DFT results

* hydroxylated (0001) surface of hexagonal La2O3 with 10.0 OH groups per nm², F atom (in F5W; bonded to W, and to La of the surface) of the adsorbed product of the step O-H* + WF6 → O-WF5* + HF, surface coverage 0.83 nm⁻²: r2SCAN ΔSCF on r2SCAN+rVV10 geometries (remark: not checked against measurements; one of several forms of this termination; the surface is metastable, as it has a lower form; the product may have lower forms) initial-state term of ΔE_B(F 1s) relative to F attached to W in WF6 gas -4.37 eV
* clean AlN(10-10) surface, F atom (bonded to C; F-C 1.33 Å) of intact adsorbed octafluorocyclobutane, surface coverage 1.08 nm⁻²: r2SCAN ΔSCF on r2SCAN+rVV10 geometries (remark: not checked against measurements) initial-state term of ΔE_B(F 1s) relative to F attached to C in C4F8 gas 1.03 eV
* clean monoclinic HfO2(001) slab, F atom (bonded to N; one of 2 alike) of intact adsorbed NF3, surface coverage 0.95 nm⁻²: r2SCAN ΔSCF on r2SCAN+rVV10 geometries (remark: not checked against measurements; the surface is metastable, as it has a lower form; at best metastable, as a reacted form is lower) initial-state term of ΔE_B(F 1s) relative to F attached to N in NF3 gas 1.57 eV